Simulation summary

iridium interstitial in amorphous La$_2$Hf$_2$O$_7$, q = -1, E$_F$ = E$_g$/2 above the VBM, average of the lowest-energy sites of all cells by r2SCAN+rVV10 on r2SCAN geometries (remark: not checked against measurements; a learned potential made the glass) -> formation energy in the Ir-rich limit (bulk Ir reference) 3.16 eV, solution energy with a gas-phase Ir atom as reference -4.42 eV
decomposition of Si$_2$Cl$_6$* to SiCl$_2$SiCl$_3$* + Cl* over silicon-terminated NbSi$_2$(10$\bar{1}$2) with preadsorbed bromine (5.2 atoms/nm²), periodic surface cell of 1.53 square nanometres by r2SCAN+rVV10//rev-vdW-DF2 (remark: the same calculation in rev-vdW-DF2 missed its lab check on clean surfaces' barriers; the surface itself rearranges; DFT didn't follow the whole path) -> reaction barrier measured from the adsorbed reactant 1.08 eV
surface-hydroxylated m-ZrO$_2$(001) (7.5 OH_br/nm²), C atom (in C12H29N3Ta; bonded to 2 H, N and C; one of 4 alike) of the adsorbed product of the step O-H* + Ta(NtBu)(NEt2)3 → O-Ta(NtBu)(NEt2)2* + HNEt2, coverage 0.93 × 10¹⁴ cm⁻² by PBEsol ΔSCF on r2SCAN+rVV10 geometries (remark: not checked against measurements; the product may have lower forms) -> core-level C 1s binding-energy shift (relative to C bonded to 2 H, N and C in gaseous Ta(NtBu)(NEt2)3, a mean over 6 such atoms) -0.63 eV
surface step NH$_3$* + I* ⟶ NH$_2$* + HI* on NiAl(100) terminated by Al by harmonic transition-state theory on r2SCAN+rVV10//rev-vdW-DF2 (remark: the same calculation in rev-vdW-DF2 missed its lab check on barriers; no saddle, and the path may rise further) -> log10 of the forward rate constant in site⁻¹ s⁻¹ at 200 °C and unit coverages -7.9, log10 of the forward rate constant in site⁻¹ s⁻¹ at 300 °C and unit coverages -4.1, log10 of the forward rate constant in site⁻¹ s⁻¹ at 400 °C and unit coverages -1.4, log10 of the reverse reaction rate per site in s⁻¹ at unit coverages and 300 °C 8.9
ordered Hf$_{0.5}$Zr$_{0.5}$O$_2$ [Pc, monoclinic], defect pair of substitutional nitrogen on the oxygen site and substitutional strontium on the hafnium site (N$_{O}$–Sr$_{Hf}$), polar orthorhombic phase, Hf and Zr in alternate (001) planes, charge 0, spin 1/2, on the O site with 2 Hf and 1 Zr at a mean 2.11 Å, about C1 symmetry, nucleus: Zr with 6 O at 1.99 to 2.26 Å and 1 N at 2.19 Å, 2.19 Å from the atom with the most spin by PBEsol on HSE06 geometries (remark: the isotropic part is numerically unsure by about 3 MHz; the isotropic part lacks core polarization) -> isotropic hyperfine parameter a for zirconium-91 7.46 MHz
aqueous conversion of [Cr(NH3)(H2O)5]²⁺ (octahedral, quintet) to [Cr(NH3)(H2O)4]²⁺ (square pyramidal, quintet), liquid water as the balancing species by ωB97M-V/SMD//B3LYP-D4 with 12 explicit outer waters and a learned potential's vibrations (remark: not checked against measurements; unsure by about 10 kJ/mol) -> Gibbs energy change under standard-state conditions at 25 °C 8.0 kJ/mol
a-In-Zn-O (cation ratio In:Zn = 1:3), Zn atom (bonded to 4 O; 3.34 Å from the defect) at interstitial H (charge -1; as a hydroxyl; nearest metals Zn at 2.5 Å, In at 2.5 Å, Zn at 2.6 Å, In at 2.7 Å and Zn at 2.7 Å) by DFT-r2SCAN (remark: such values missed their lab check; a learned potential made the glass; it may ionize in a larger cell; metals trap two of the electrons, and in HSE06 such forms are almost never as stable as charge +1) -> C_Q(⁶⁷Zn) 36.4 MHz, quadrupolar asymmetry parameter η$_Q$ 0.49
ordered Mg$_{0.25}$Zn$_{0.75}$Se [P$\bar{4}$3m, cubic], substitutional niobium on the zinc site (Nb$_{Zn}$), alloy with an ordered atomic arrangement by DD-RSH-CAM (remark: less sure for a partly filled d or f shell) -> (2+/1+) CTL above the VBM 0.80 eV, (2+/1+) CTL below the CBM 2.57 eV, (1+/0) CTL above the VBM 2.68 eV, (1+/0) CTL below the CBM 0.69 eV
the aqueous cleavage of the In-O bond of In(OH)2(H2O)-OSn(OH)3 (a cluster model of an oxide of In, Ga, Zn or Sn, such as IGZO or ITO) by oxalic acid, 3 further explicit waters, etchant at 1 mol/L, a path on which the metal first binds the new group by LC-ωPBE-D3(BJ)/SMD//B3LYP-D4 (remark: this method missed its lab check; includes the metal's uptake of water; the metal may hold too few waters; forms with a further bridge, which can be much lower, were left out) -> ΔG(separated reactants → reactant complex) at 25 °C -58.2 kJ/mol, Gibbs free energy of the first transition state (In-O bond formation) relative to the separated reactants at 25 °C -25.4 kJ/mol, Gibbs free energy at 25 °C of intermediate Int1 (after the metal binds a new ligand other than water, before bond cleavage) referenced to the infinitely separated reactants -122.6 kJ/mol, Gibbs free energy of the second intermediate (bond intact, new non-water ligand on the metal) relative to the separated reactants at 25 °C -155.3 kJ/mol, ΔG of the product complex vs. separated reactants (25 °C) -48.9 kJ/mol
Cu(100) (clean surface), surface Cu atom (bonded to H and 8 Cu, and to Si of the adsorbate; 0.1 Å above the adsorbate-free surface's top heavy atom; one of 4 alike) beside reacted Si2H6 (split into 2 × SiH3 (on Cu)), coverage 0.99 × 10¹⁴ cm⁻² by r2SCAN ΔSCF on r2SCAN+rVV10 geometries (remark: its lab check passed, but had no case like this; other products may be lower) -> Cu 2p3/2 BE (vs. E$_F$, one-point calibration to experiment) 933.02 eV, E$_B$(Cu 2p3/2) − E$_B$(substrate Cu 2p3/2) 0.22 eV, initial-state contribution to the substrate-referenced copper 2p3/2 binding-energy shift 0.16 eV, final-state (screening) contribution to the Cu 2p3/2 binding energy shift from the substrate line 0.06 eV
interstitial Ti near the interface of SiO2 on Si(001) (model 2), 1.0 Å into the Si from interface 1, bonded to 3 O + 1 Si at charge +2, bonded to 3 O + 1 Si at charge -1 by DFT-HSE06 (remark: one site in one model) -> net spin polarization N↑ − N↓ in charge state 0 0.00 Bohr magnetons, shortest bond length of the Ti atom, to O, charge state 0 1.778 Å, Q(Ti) from IAO analysis, charge state 0 1.25 e
a-In-Zn-O (cation ratio In:Zn = 1:5), Zn atom (bonded to 4 O; 3.21 Å from the defect) at interstitial H (charge -1; as H on metal; nearest metals Zn at 1.7 Å, Zn at 1.7 Å, Zn at 2.9 Å, Zn at 3.1 Å and Zn at 3.2 Å) by HSE06 on r2SCAN geometries (remark: such values missed their lab check; a learned potential made the glass; usually not the lowest form at this charge) -> C_Q(⁶⁷Zn) -23.9 MHz
Si-Si scission by HF(aq) (Si model cluster: SiH(SiH$_3$)$_2$-SiH$_3$), 2 additional explicit water molecules, 1 M etchant, direct pathway without adduct formation by ωB97M-V/SMD//B3LYP-D4 (remark: this method missed its lab check) -> ΔG(separated reactants → reactant complex) at 25 °C 31.9 kJ/mol, ΔG‡ relative to separated reactants (Si-F forming, Si-Si breaking, 3 H transfers, 25 °C) 134.6 kJ/mol, ΔG of the product complex vs. separated reactants (25 °C) -41.7 kJ/mol
transition state of the gas-phase reaction HfCpCl3 + Si(OCH3)(OSiH3)3 → Hf(CH3O)Cl3 + Si(OSiH3)3(cyclo[CHCHCHCHCH]), singlet path; second reactant: a molecular model of a methoxy group; surface modeled: silica by ωB97X-D3(BJ) (remark: another of the model's groups binds in the highest saddle, which may lie too low) -> d(Si–C) of the forming bond 2.70 Å, Si–C Mayer bond order (forming bond) 0.21
single Cu adatom on the Al(111) surface whose outermost layer is one-quarter Ti by transition-state theory on RPBE with r2SCAN+rVV10's prefactor (remark: not checked against measurements; the adatom is metastable, as it's lower once it enters or rearranges the surface; the added element's arrangement is assumed; only a scale, as the barrier is under 3 kT) -> per-path rate constant for hopping in the lowest-barrier direction at 400 °C 9e+10 s⁻¹
PtCl₂(CO)₂* → PtCl(CO)₂* + Cl* on Si-terminated PtSi(011) (b < a < c) with 15.8 Si nm⁻² preadsorbed, lateral cell area: 1.58 nm² by harmonic transition-state theory on optB88-vdW//rev-vdW-DF2 (remark: the same calculation in rev-vdW-DF2 missed its lab check on clean surfaces' barriers; the barrier may be too high, as the path starts above the reactants' lowest state; the saddle has no imaginary mode on a rigid slab; the search may have missed a lower arrangement of the layer; the saddle is mainly another motion than the bond's breaking; may be too fast, as any rise to the separated fragments isn't counted) -> base-10 logarithm of the reactive sticking coefficient at 300 °C 0.0
NiSi$_2$ [Fm$\bar{3}$m, cubic], substitutional rhenium on the nickel site (Re$_{Ni}$), chemical potentials bounded by the elemental phases or spontaneous vacancy formation, competing compounds not considered by optB86b-vdW on r2SCAN geometries (remark: not checked against measurements) -> heat of solution of bulk rhenium at the Ni-rich limit 0.74 eV, heat of solution of bulk rhenium at the Si-rich limit -0.24 eV
α-cristobalite SiO2(101) with 4.9 single silanols per nm², reaction O-Ni(dmap)* + H2O → O-Ni(OH)* + Hdmap (co-reactant's ligand exchange; following O-H* + Ni(dmap)2 → O-Ni(dmap)* + Hdmap; the grafted Ni is bonded to one O of the surface; dmap = 1-dimethylamino-2-propoxo), 1.63 nm² cell by r2SCAN+rVV10 (remark: the reference surface isn't in its lowest form; the reference surface relaxed to a lower form) -> net Bader charge of the reacting Ni atom at the saddle point 1.27 e, net Bader charge of the reacting N atom at the saddle point -1.04 e, net Bader charge of the reacting H atom at the saddle point 0.63 e
rutile GeO$_2$, substitutional palladium on the germanium site (Pd$_{Ge}$), total magnetic moment 0 μB for q = 0 and 1 μB for q = -1 by DD-r2SCAN (remark: such values missed their lab check) -> vertical emission energy for radiative electron capture at charge state 0 0.54 eV, vertical electron photoionization energy of the defect in charge state -1 2.81 eV, vertical emission energy for radiative hole capture at charge state -1 2.19 eV, E$_{abs}$ for hole photoemission to the valence band from q = 0 (vertical) 4.46 eV
non-crystalline La$_2$O$_3$, reaction La-O + H2O → La-OH + H-O of one molecule with one La-O bond, at one 2.39 Å La–O bond chosen for a low-energy product, with the attacked La bonded to 6 O and the leaving O bonded to 3 La at 105° and 106° to the bond, in the product by r2SCAN+rVV10 (remark: a learned potential made the glass; other bonds change too; the molecule falls apart with no barrier; the attacked bond doesn't fully break) -> partial charge of the attacked lanthanum from Bader analysis 2.12 e, Bader effective charge of the departing O atom -1.41 e, net Bader charge on the reacting molecule's O -1.33 e, Bader charge on the transferred H atom 0.63 e
perovskite SrZrO3 with 2 Nb for Zr and 1 Sr vacancy in 8 formula units, lowest arrangement found, stress-free, space group P1 by r2SCAN+rVV10 (remark: not checked against measurements) -> effective number of neighbours coordinating zirconium 5.9, maximum Zr displacement from the ideal position 0.08 Å, mean distance between niobium and its coordinating neighbours 1.995 Å, shortest bond distance involving niobium 1.944 Å, effective number of neighbours coordinating niobium 6, maximum Nb displacement from the ideal position 0.04 Å
(100) germanium with a 2×1 dimer reconstruction and every dimer atom singly Br-terminated, etch step H(g) → H (on the site's neighbour Ge), with the surface's Ge-Ge parted (the first reaction of H• near the Ge-Ge back bond of (*Ge)2(*GeBr)GeBr), lateral cell size: 1.28 nm² by r2SCAN+rVV10 (remark: the saddle may be that of another motion) -> Ge-H distance at the transition state (a bond that the reaction forms) 4.12 Å, TS imaginary frequency (lower bound) 227 1/cm
amorphous In-Ga oxide (In:Ga = 1:2), Ga atom (neighbours O at 1.84, 1.92, 1.96 and 2.21 Å; H at 1.58 Å; nearest metal Ga at 3.14 Å; 1.58 Å from the defect) at an O vacancy holding two H (charge 0; as two H on metals; the missing O was bonded to 2 In and 1 Ga; nearest metals Ga at 1.9 Å, Ga at 2.7 Å, In at 2.9 Å, Ga at 3.2 Å and In at 3.3 Å) by DFT-r2SCAN (remark: such values missed their lab check; a learned potential made the glass) -> ⁷¹Ga C_Q -25.4 MHz, quadrupolar asymmetry parameter η$_Q$ 0.35
Si$_2$N$_2$O [Cmc2$_1$, orthorhombic], defect pair of substitutional aluminum on the silicon site and substitutional boron on the silicon site (Al$_{Si}$–B$_{Si}$), charge -1, spin 1/2, about C1 symmetry, nucleus: O with 2 Si at 1.62 to 1.63 Å, 2.72 Å from the atom with the most spin by r2SCAN on HSE06 geometries -> quadrupolar coupling constant χ of oxygen-17 -5.23 MHz, Voronoi spin population of the atom 0.021 electrons